First-principles data

Compound & System & Theory & Remark & Result \\
\hline
cubic TaN(100) on a ferroelectric orthorhombic HfO$_2$(100) substrate & - & r2SCAN+rVV10 & - & shortest nearest-neighbor distance across the interface 2.08 Å; interface dipole -1.09 eV \\
Al(001) on YF3(010) (β-YF3 structure) & - & r2SCAN+rVV10 & - & interfacial distance 2.18 Å \\
Pm-3m RuAl(100) on P63/mmc BN(0001) & - & r2SCAN+rVV10 & - & shortest nearest-neighbor distance across the interface 2.23 Å; interface dipole 0.59 eV \\
TiSi(001)/Si(111) interface with Se substituted for Si & at a coverage of 0.49 × 10¹⁴ atoms cm⁻² & r²SCAN & the contact is strongly strained; an idealized interface; this method failed its lab check & interface segregation energy E$_{seg}$ with respect to bulk Si -2.08 eV; energy to transfer the dopant from the TiSi interior to the interface -1.09 eV \\
Pd(001) on HfSiO4(100) (zircon structure) & - & r2SCAN+rVV10 with HSE06 band edges & - & n-type barrier height 3.30 eV \\
junction between InGaAs (In content 25%) and In$_{0.25}$Al$_{0.6875}$Ga$_{0.0625}$As grown on InP(001) & - & HSE06 + spin-orbit coupling & - & CBM of the second layer relative to the first layer 0.702 eV; VBM of the first layer relative to the second layer 0.388 eV; theoretical band gap of the first layer 0.609 eV; theoretical band gap of the second layer 1.699 eV \\
junction between In$_{0.0625}$Al$_{0.9375}$As$_{0.4375}$Sb$_{0.5625}$ and CdSe grown on CdSe(110) & - & HSE06 + spin-orbit coupling & - & VBM of the first layer relative to the second layer 1.066 eV; theoretical band gap of the first layer 1.440 eV; theoretical band gap of the second layer 1.387 eV \\
Ir$_3$W/a-ZrO$_2$ & - & r²SCAN & a learned potential made the glass; this method failed a lab check: effective work function on HfO₂ & effective work function of the metal on the dielectric 4.617 eV \\
RuAl(110) bonded to LiYF$_4$(101) & - & r2SCAN+rVV10 & this method failed a lab check: a work of adhesion's change between two substrates & W$_{sep}$ 0.49 J/m²; interfacial work of adhesion (bounded above by 2γ of the metal) 0.49 J/m²; contact angle 145 ° \\
Al(111) bonded to LiCl(110) & - & r2SCAN+rVV10 with HSE06 band edges & - & n-type barrier height 3.72 eV \\
Ba0.5Sr0.5HfO3/BaZrO3 on BaZrO3(001) & - & a dielectric-dependent hybrid + spin-orbit coupling & - & VBM of the first layer relative to the second layer -0.100 eV; theoretical band gap of the first layer 5.913 eV; theoretical band gap of the second layer 5.163 eV \\
tetragonal ZnSiAs$_2$(110) on tetragonal AlGaAs$_2$(112) [zincblende (110)], fit 3 & - & r2SCAN+rVV10 with HSE06 band edges & not checked against measurements & VBM of the film relative to the substrate 0.13 eV; CBM of the film relative to the substrate 0.08 eV \\